Computed values

β-Ga₂O₃ (space group C2/m), hydrogen–vacancy defect pair (Hᵢ–V_{Ga}), Ga site surrounded by 4 O atoms averaging 1.84 Å away, m_tot(q = +2) = 2 μB, m_tot(q = +1) = 1 μB / DD-r²SCAN (remark: the same atoms are lower as another defect; one vibration describes it poorly; such values missed their lab check) / electron–phonon coupling strength (Huang–Rhys factor) in charge state +2, from the geometry of charge state +1: 62 / effective phonon frequency ħΩ for charge state +2 in the +2/+1 configuration coordinate diagram: 23 meV / electron–phonon coupling strength (Huang–Rhys factor) in charge state +1, from the geometry of charge state +2: 81 / effective phonon frequency ħΩ for charge state +1 in the +2/+1 configuration coordinate diagram: 31 meV / free-to-bound emission linewidth at 0 K (electron capture in charge state +2): 0.51 eV
Zn_2/Si(100)-p(2×2), clean, asymmetric dimers, most favorable adsorption geometry found, cluster unreacted with the surface / DFT-PBEsol (remark: the same calculation in r2SCAN+rVV10 missed its lab check) / −E_form per atom of the adsorbed cluster, relative to isolated adatoms (positive = stable): 0.08 eV / adatom detachment energy (one atom, final state an isolated adatom): 0.17 eV / energy per atom relative to the bulk metal: 0.11 eV / Eb/n relative to isolated gas-phase atoms (positive = bound): 1.47 eV
amorphous Si₃N₄ with NH₂ and NH surface densities of 4.3 and 4.3 nm⁻², etch step (*N)3Si(NH2) + HF(g) + HF(g) → (*N)3SiF + HF(g) + NH3(g) (HF replacing NH2, with a second HF as the proton's relay), at the Si atom initially coordinated to four N atoms at 1.72, 1.75, 1.77 and 1.77 Å, breaking the 1.72 Å bond, 1.16 nm² supercell / rev-vdW-DF2//r²SCAN+rVV10 (remark: r2SCAN+rVV10 missed its lab check on barriers; a higher saddle may lie on the way; its edge-sharing tetrahedra may be unusually reactive; one patch of a glass that a learned potential made; one site of one small amorphous model; the saddle covers only a later part of the step; the saddle covers only part of the step; the surface is metastable, as it has a lower form) / reverse barrier from the adsorbed products: 1.15 eV
Ga-Zn-O in the amorphous phase (Ga:Zn at. ratio 2:1), O atom (bonded to 2 Ga and 1 Zn at 1.81 to 1.99 Å) (the higher in coupling of 2 such), defect-free, melt-quenched sample 6 / LAK on r²SCAN geometries (remark: such values missed their lab check; a learned potential made the glass; the sign means little, as η is near 1) / ¹⁷O quadrupolar coupling constant C_Q: 4.05 MHz
GeSe₂ (amorphous), reaction Ge-Se + HF → Ge-F + H-Se of one molecule with one Ge-Se bond, scission of a representative 2.38 Å bond, with 4 Se around the attacked germanium and 2 Ge subtending 80° at the leaving selenium / r²SCAN+rVV10 (remark: this method missed its lab check on reaction energies; a learned potential made the glass) / reaction energy ΔE referenced to the isolated molecule and the bare glass, negative if favorable: 0.30 eV
bare tetragonal SrTiO3(001), SrO-ended, ordered monolayer of the carboxylic acid C11H5F17O2 (R-COOH → RCOO* + H*, R = 1H,1H,2H,2H-perfluorodecyl, H* on a surface anion) / r²SCAN+rVV10 on rev-vdW-DF2 geometries (remark: this kind of calculation missed its lab check) / molecular areal density of lowest energy per molecule (candidates 1.65, 2.2 and 3.3): 1.65 molecules/nm²
amorphous SiO2 of ordinary density, built by bond switching, reaction Si-O + H2 → Si-H + H-O of one molecule with one Si-O bond, at one 1.64 Å bond picked for a low transition state, with the attacked Si bonded to 4 O, and the leaving O to 2 Si at an angle of 129° to the bond, in the product / r²SCAN+rVV10 (remark: the glass is a bond-switching model) / distance of the departing oxygen atom from the attacked silicon atom: 3.05 Å / distance between the attacked Si and the attacking H of the molecule: 1.46 Å / distance between the attacking H of the molecule and the transferred H: 2.98 Å / d(O_leaving–H_transferred): 0.97 Å
the gas-phase protolysis SiF3CH3 + HF → SiF4 + CH4 / transition-state theory with Eckart tunneling on CCSD(T)//ωB97X-D3(BJ) (remark: the same calculation in ωB97M-V missed its lab check on rates) / log10(k∞/cm³ molecule⁻¹ s⁻¹) at 100 °C: -35.8 / log10(k∞/cm³ molecule⁻¹ s⁻¹) at 200 °C: -31.1 / log10(k∞/cm³ molecule⁻¹ s⁻¹) at 300 °C: -28.0 / log10(k∞/cm³ molecule⁻¹ s⁻¹) at 400 °C: -25.8
wurtzite AlN (space group P6₃mc), yttrium–hafnium defect pair (Y_{Al}–Hf_{Al}), most stable geometry for each charge state / DFT-r2SCAN (remark: not checked against measurements) / lowest principal elastic dipole moment at charge 0 (positive sign: defect expands the lattice): 25.9 eV / middle principal value of the elastic dipole tensor Pij at q = 0 (positive = expands the crystal): 30.2 eV / largest eigenvalue of the defect force-dipole tensor at charge 0 (positive when the defect expands the lattice): 32.2 eV
rutile SnO2 (space group P42/mnm), In on Sn's site, charge +1, spin 1, about C2v symmetry, nucleus: O with 2 Sn at 2.17 to 2.18 Å and 1 In at 2.31 Å, with the most spin, mean of 2 alike / DFT-HSE06 / isotropic part of the ¹⁷O hyperfine tensor: -25.8 MHz / ¹⁷O anisotropic hfi parameter (A∥ − a)/2: -65.9 MHz / ¹⁷O CQ: -13.6 MHz / asymmetry of the EFG tensor: 0.29 / net unpaired spin inside the atomic Voronoi polyhedron: 0.904 electrons / local s-channel spin population (PAW-sphere projection): 0.013 electrons
IrSi (space group Pnma), Li on Si's site / PBEsol on r²SCAN geometries (remark: not checked against measurements) / defect formation energy of dissolved Li, chemical potentials fixed by bulk Li and bulk Si: 1.99 eV
AuAl₂ (space group Fm-3m), antimony on the gold site (Sb_{Au}) / RPBE on r²SCAN geometries (remark: not checked against measurements) / defect formation energy of dissolved Sb, chemical potentials fixed by bulk Sb and bulk Au: 2.14 eV
bare Mo(110), surface Mo atom (bonded to H and 10 Mo, and to C of the adsorbate; level with the adsorbate-free surface's top heavy atom) beside intact adsorbed MgCp2, coverage 0.89 per nm² / r²SCAN ΔSCF on r²SCAN+rVV10 geometries (remark: its lab check passed, but had no case like this; partly dissociated, with a bond stretched by over 18%) / binding energy of the Mo 3d5/2 photoemission line (zero at the Fermi level, calibrated using one measured line): 227.71 eV / Mo 3d5/2 CLS relative to the substrate component: -0.19 eV / initial-state contribution to the Mo 3d5/2 core-level shift relative to the substrate peak: -0.12 eV / core-hole screening contribution to the Mo 3d5/2 BE shift relative to the substrate signal: -0.07 eV
initially clean rutile GeO₂(110) with 5.6 O atoms per nm² each replaced by 2 Cl atoms, removal of one surface atom as GeCl4(g), simulation cell with a 1.07 nm² cross-section parallel to the surface / rev-vdW-DF2//r²SCAN+rVV10 (remark: not checked against measurements; a rebuilt layer, which a real surface needn't reach; an upper bound; sensitive to the slab's thickness) / ΔE_rem (minimum over sites found, any ligands supplied by the surface): 0.90 eV
amorphous oxide with a metal composition of In:Ga:Zn = 1:1:4, O atom (bonded to 1 Ga and 3 Zn; 2.74 Å from the defect) at interstitial H (charge -1; as H on metal; nearest metals Zn at 1.6 Å, Zn at 1.8 Å, Zn at 2.7 Å, Zn at 3.0 Å and Ga at 3.1 Å) / HSE06 on r²SCAN geometries (remark: such values missed their lab check; a learned potential made the glass; usually not the lowest form at this charge) / ¹⁷O quadrupolar coupling constant C_Q: -2.91 MHz
cubic Y2O3 (space group Ia-3), Hf on Y's site next to N on O's site, charge 0, C1 symmetry, atom: the defect's N, with 1 Hf, 3 Y and 2 O as neighbours / DFT-r2SCAN / ωE (stiffest axis, all other atoms clamped): 651 cm⁻¹ / second-highest vibrational wavenumber from the single-atom partial Hessian (all other atoms frozen): 487 cm⁻¹ / single-atom vibrational frequency in the softest direction with all other atoms frozen: 442 cm⁻¹